[a tunnelling model on HSE06 + spin-orbit coupling] B-doped a-Ti0.50Si0.50/Si contact (sample 3, dopant on Si site 2 in the film, coordination 4 Ti + 4 Si): decimal logarithm of the specific contact resistivity in ohm cm² = -7.95